hybrid DFT (HSE06) predicts that cubic AgIn₅S₈ (F4̄3m, #216) has a K_HSE06 of 72 GPa, a G_HSE06 of 22 GPa and an elastic modulus E at the HSE06 level of 60.9 GPa.
r2SCAN+DMFT at 600 K, paramagnetic gives Mg4Mo2O9 (C2/c) a max. local √⟨m_z²⟩ (DMFT) of 1.61 Bohr magnetons and a largest dynamically screened local magnetic moment along a single axis in the paramagnetic phase (DMFT) of 0.86 Bohr magnetons.
DFT (r2SCAN) predicts that tetragonal Na₂SrSiS₄ (I4̄2m, #121) has a calculated density of 2.57 g/cm^3, a formation energy ΔEcp relative to the most competing phases of 51 meV per atom and an E_coh per atom of 4.04 eV/atom. Measurements on Na2SrSiS4 (trigonal, R3c) find a density of 2.638 g/cm³ (calculated from lattice parameters).
DFT (r2SCAN) predicts that monoclinic Cd₂Ge₂As₃P (C2, #5) has a calculated energy gap of 0.38 eV.
DFT (r2SCAN) gives tetragonal KAg₉Al₂ (I4₁/amd, #141) a calculated energy gap of 0.00 eV.
evGW0 from r2SCAN predicts that rucklidgeite (PbBi₂Te₄) has a minimum direct band gap (evGW0) of 0.79 eV.
DFT (r2SCAN) predicts that tetragonal Ca₂CoGa₄Ge₂ (I4/mmm, #139) has a magnetic moment per atom of 0.00 μ_B/atom.
DFT (r2SCAN) gives monoclinic Co₂PS₃ (P2₁, #4) an enthalpy of formation of -0.50 eV/atom.
hybrid DFT (HSE06) gives hexagonal Y₃CuSiS₇ (P6₃, #173) a calculated smallest direct gap of 2.98 eV.
HSE06+D3 predicts that Li2B2Se5 (Cmcm) has a calculated energy gap of 2.82 eV.
r2SCAN+U predicts that Ba4Fe4O11 (P1) has an enthalpy of formation of -2.27 eV/atom.
PBEsol+DMFT at 600 K with a fixed double counting, paramagnetic gives ε-Ni₃N a calculated paramagnetic-phase band gap from dynamical mean-field theory of 0.0 eV, a m*/m_band (DMFT) of 1.51, a Sommerfeld parameter γ per f.u. in dynamical mean-field theory (DMFT) of 7.8 mJ/(mol K²), a max. local √⟨m_z²⟩ (DMFT) of 1.07 Bohr magnetons and a largest dynamically screened local magnetic moment along a single axis in the paramagnetic phase (DMFT) of 0.09 Bohr magnetons.
DFT (r2SCAN) predicts that KCu4S3 (P4/mmm) has a B0 of 53 GPa.
PET-MAD corrected by r2SCAN, by classical dynamics predicts that tetragonal CaZrN₂ (I4₁/amd, #141) (temperature: 1600) has a mean CLTE, 300 K to 1600 K (MD, DFT-corrected potential) of 9.1 ppm/°C.
r2SCAN+rVV10 predicts that orthorhombic Na₂HgTe₂ (Ibam, #72) has a relative mass taken up as O₂ in the first step of 9.6 %.
DFT (r2SCAN) gives monoclinic Sr₄PI₅ (C2/m, #12) an enthalpy of formation of -1.85 eV/atom.